Calculated properties

| Compound | Symmetry | System | Functional | Remark | Result |
|---|---|---|---|---|---|
| aqueous cleavage of the Si-O bond of Si(C(CH3)3)(CH3)2-OSiH3 (a cluster model of a silylated oxide or low-k film) by F⁻ | - | associative attack at 1 molar etchant, with 3 more water molecules included explicitly | ωB97M-V/C-PCM//B3LYP-D4 | this method missed its lab check; the change with temperature is unreliable | log10 k (Eyring, per bond, k in s⁻¹, 80 °C, 1 M etchant) -4.3 |
| hydroxylated rutile SnO2(110), with 4.7 terminal OH and 4.7 bridging OH per nm² | - | etch step *Sn + *OH + HBr(g) → *Sn-Br + H2O(g) (HBr turning OH into H2O), periodic slab with a lateral area of 1.29 nm² | HSE06-D3(BJ)//r2SCAN+rVV10 | sensitive to the slab's thickness | computed gap between the highest occupied and lowest unoccupied levels of the thin slab before reaction, including surface states 3.36 eV; highest occupied level of the slab relative to the vacuum level before reaction -8.41 eV; E_LUMO (slab, before reaction, vs. vacuum) -5.05 eV; computed thin-slab band gap including surface states after the reaction step and removal of any gaseous product 2.77 eV; highest occupied eigenvalue of the reacted slab, referenced to the vacuum level, with no gas-phase products present -8.01 eV; vacuum-aligned lowest unoccupied level of the product slab, free of gaseous products -5.24 eV |
| monoclinic ZrO2 | P21/c | W on Zr's site, charge 0, spin 1, about C1 symmetry, nucleus: W with 7 O at 2.02 to 2.20 Å, part of the defect and with the most spin | DD-PBE0 on HSE06 geometries | transition-metal guests' couplings missed their lab check; the orbital term is left out, and may be large; the isotropic part lacks core polarization | axial part b of the tungsten-183 hyperfine interaction (A∥ = a_iso + 2b) 9.58 MHz |
| gaseous ZnBrI | - | name: bromoiodozinc | binary-encounter-Bethe (BEB) theory on G0W0 levels//ωB97X-D3(BJ) | not checked against measurements | ionization rate constant K_iz for Maxwellian electrons at T_e = 2 eV 4.7e-16 m³/s; ionization rate constant K_iz for Maxwellian electrons at T_e = 3 eV 3.7e-15 m³/s; ionization rate constant K_iz for Maxwellian electrons at T_e = 5 eV 2.2e-14 m³/s; ionization rate constant K_iz for Maxwellian electrons at T_e = 10 eV 1e-13 m³/s |
| alpha-AlF3 (01-12) slab with one surplus AlF3 formula unit on the surface | - | reaction Al* + F* + NH3(g) → Al(NH2)* + HF(g) at the added Al atom (originally bonded to 5 F), lateral cell area of 1.92 nm² | RPBE//r2SCAN+rVV10 | not checked against measurements | reaction energy of the ligand's uptake 0.41 eV |
| polar orthorhombic HfO2 (space group Pca2₁) | - | on a (101) polar-phase template at +3% epitaxial strain, each phase in its own minimum-energy orientation | r2SCAN+rVV10 | not checked against measurements | shortest cell edge in the pseudocubic setting 5.056 Å; median of the three pseudocubic lattice parameters 5.169 Å; largest of the three pseudocubic cell lengths 5.254 Å |
| amorphous In-Ga-Zn oxide (In:Ga:Zn = 2:3:1) | - | O atom (bonded to 3 In and 1 Zn; 2.91 Å from the defect) at an O vacancy holding two H (charge +2; as one H on metal and a hydroxyl; the missing O was bonded to 1 In and 2 Ga; nearest metals Ga at 1.9 Å, In at 2.1 Å, Ga at 2.5 Å, In at 3.1 Å and Ga at 3.5 Å) | r²SCAN | not checked against measurements; a learned potential made the glass; without the cell's charged background, about 0.2 eV higher per unit of positive charge; with the core hole its sign may differ | initial-state O 1s core-level shift (CLS) from the mean O binding energy in the defect-free film 0.41 eV; initial-state O 1s core-level shift (CLS) from the same atom's binding energy in the pristine structure 0.30 eV |
| β-Si3N4(0001) with 6.0 NH2 and 6.0 NH per nm² | - | reaction N-SiH2(NHtBu)* + NH2 → N-SiH(NHtBu)* + NH3 (hydrogen abstraction by a radical; following N-H* + SiH2(NHtBu)2 → N-SiH2(NHtBu)* + tBuNH2; the grafted Si is bonded to one NH of the surface), 1.50 nm² cell | HSE06-D3(BJ)//r2SCAN+rVV10 | - | lowest unoccupied energy level of the product slab with respect to vacuum, without any gaseous by-product -1.64 eV |
| Co | Fm-3m | Mn_Co-N_i pair, supercell of 108 sites, pair distance 1.91 Å, 4 shared host neighbours, N with 5 neighbouring Co | r²SCAN | not checked against measurements; r2SCAN overstates cobalt's moment; the functionals find different magnetic states | pair binding energy (positive when binding is favorable) 0.325 eV |
| c-Si | - | Bi_Si-S_Si pair, q = 0, point group Cs, approximately C_3v | RPBE at r2SCAN's lattice | - | S–Si separation averaged over 3 neighbours of the defect's sulfur atom (64-site supercell, single-k-point sampling) 2.326 Å |
| H2O2* → 2 OH* on O-precovered Ir(111) (9.7 O/nm²) | - | simulation cell of 1.03 nm² in the surface plane | rev-vdW-DF2 | a structure isn't fully relaxed; the layer rearranges into a higher form than its reference, and a lower one may exist; the search may have missed a lower arrangement of the layer | breaking O–O bond length in the transition state 1.87 Å; ν_imag of the transition state (magnitude, slab frozen) 157 cm-1; q_Bader(ads) at the TS -0.26 e; ZPE difference between transition state and initial state -0.07 eV |
| reaction Ru(acac)2(CO)2(g) + 6 AlH3(N(CH3)3)(g) → RuAl6(s) + 2 CH3CCC(CH3)O(g) + 6 N(CH3)3(g) + 2 CO(g) + 8 H2(g) + 2 H2O(g) | - | acac: acetylacetonate | r2SCAN+rVV10//rev-vdW-DF2 | this method missed its lab check, putting depositions too far uphill | reaction energy without zero-point or thermal corrections 4.37 eV; Gibbs reaction energy at 200 °C, all gases at 1 bar each -4.77 eV; Gibbs reaction energy at 300 °C, all gases at 1 bar each -6.56 eV; Gibbs reaction energy at 400 °C, all gases at 1 bar each -8.35 eV |
| step HCOOH* → CHOH* + O* on TMM-precovered Ru(0001) (2.9 TMM/nm²) | - | 1.02 nm² cell, tmm: trimethylenemethane | harmonic transition-state theory on optB88-vdW//rev-vdW-DF2 | the same calculation in rev-vdW-DF2 missed its lab check on clean surfaces' barriers; an adsorbed state may be short-lived; the barrier may be too high, as the path starts above the reactants' lowest state | 300 °C reverse rate constant per site at unit coverages, log10(k/s⁻¹) 3.0 |
| an O vacancy near the interface of amorphous Al2O3 on β-Ga2O3(-201) | - | 1.1 Å into the amorphous Al2O3 from interface 1, at a site bonded to 3 Al | HISS | one site in one model; not converged with the cell's size; a lower structure may be missing; the same calculation in HSE06 missed its lab check | disproportionation energy U_eff for 2 D^q → D^(q+1) + D^(q−1), q = +1 -0.41 eV |
| step Ti(CH3)Cl* → TiCl* + CH3* on the (131) surface of C54-TiSi2 (a < b < c) with Si/Ti termination | - | - | harmonic transition-state theory on optB88-vdW//rev-vdW-DF2 | the same calculation in rev-vdW-DF2 missed its lab check on barriers; the surface itself rearranges | base-10 logarithm of the forward reaction rate constant in s⁻¹ at 200 °C 0.9; base-10 logarithm of the forward reaction rate constant in s⁻¹ at 300 °C 3.1; base-10 logarithm of the forward reaction rate constant in s⁻¹ at 400 °C 4.7; 300 °C reverse rate constant per site at unit coverages, log10(k/s⁻¹) 10.9 |
| diamond-cubic Ge | Fd-3m | V_Ge-V_Ge pair, most stable configuration of each charge state | DD-r2SCAN | the spin is unsure | relaxation volume of the defect with charge 0 -26.0 Å^3; slope of the defect formation energy versus biaxial strain in the (001) plane (tensile positive) for charge state 0 156 meV/%; lowest slope of formation energy vs. tensile strain among defect orientations, uniaxial stress along [110], charge 0 22 meV/%; maximum ∂E_form/∂ε over orientations, uniaxial tension along [110] with lateral relaxation, charge state 0 131 meV/% |
| otherwise bare Si(001)-2×1 with a single-atomic-layer Ge termination | - | reaction Si2H5* → SiH(SiH3)* + H* (decomposition of an adsorbed fragment; the group's H moves to a surface Ge atom that is two bonds from its site, and its Si atom bonds to a surface Ge atom that is two bonds from its site) at the two atoms of one dimer (Ge-Si2H5 and Ge-H), 2.36 nm² slab cell | HSE06-D3(BJ)//r2SCAN+rVV10 | not checked against measurements; a state with two lone dangling bonds may have a lower, spin-polarized form; the reference surface relaxed to a lower form | ΔE_rxn 0.25 eV |
| solid V(C11H21Si2)2 (C11H21Si2 has SMILES C[Si](C)(C)c1cc[c-]([Si](C)(C)C)c1) | - | molecular crystal, space group C2/c, 2 formula units per primitive cell | rev-vdW-DF2 | this method missed its lab check on differences between like compounds; melting and decomposition are ignored; this method overstates metal-organics' vapor pressures, on average over tenfold; this functional's sublimation energies depend on the pseudopotentials | log10(p_vap/Pa) at 25 °C -5.1; log10(p_vap/Pa) at 100 °C -0.4; log10(p_vap/Pa) at 150 °C 1.8; log10(p_vap/Pa) at 200 °C 3.5; sublimation temperature at 1 Torr vapor pressure 432 K |
| amorphous In-Ga-Zn oxide (In:Ga:Zn = 4:1:1) | - | O atom (neighbours In at 2.07 Å (which has 6 O), In at 2.16 Å (6 O), In at 2.23 Å (6 O), In at 2.41 Å (6 O)), defect-free, quenched sample 7 | r²SCAN | not checked against measurements; a learned potential made the glass | initial-state O 1s core-level shift (CLS) from the mean O binding energy in the defect-free film -0.79 eV |
| the reaction Rh(EtCp)(cod)* → Rh(cyclo[CH2CH2CHCHCH2CHCHCH])(EtCp)* + H* on Rh(111) precovered with 1.3 (EtCp) per nm² | - | 1.57 nm² cell, cod: 1,5-cyclooctadiene | harmonic transition-state theory on r2SCAN+rVV10//rev-vdW-DF2 | the same calculation in rev-vdW-DF2 missed its lab check on clean surfaces' barriers; the slab's lower magnetic state isn't used; may be too fast, as any rise to the separated fragments isn't counted | base-10 logarithm of the forward reaction rate constant in s⁻¹ at 200 °C 8.5; base-10 logarithm of the forward reaction rate constant in s⁻¹ at 300 °C 9.3; base-10 logarithm of the forward reaction rate constant in s⁻¹ at 400 °C 9.8 |
| RuSi | Pm-3m | molybdenum diffusion via vacancies, substituting for Si, as a complex with a vacant Si site | RPBE on r2SCAN geometries | the same calculation in r2SCAN missed its lab check; an upper bound | extrinsic diffusion activation energy (fixed vacancy concentration) 2.64 eV |
| zinc-blende ZnS | F-43m | interstitial Ti | DD-RSH-CAM | a lower state may be missing; a charge may not be stable; this method missed its lab check | upper limit of the stable charge-state range 4 e |
| added Rh atom in a-SiCN:H (H content 21 at.%) | - | q = +1, cell-to-cell mean | PBEsol on r2SCAN geometries | not checked against measurements; the glass is a bond-switching model; the guest binds to a flaw of the glass in some cells; may be too low, as a lower state was found | effective migration barrier over 10 Å, measured from the lowest site 3.45 eV |
| C | Fd-3m | Mg_C-H_i pair, +1 charge state, spin-1, near-C_3v symmetry | HSE | - | integrated spin density summed over all C sites 1.86 electrons; integrated spin density summed over all H sites 0.04 electrons; integrated spin density summed over all Mg sites 0.10 electrons |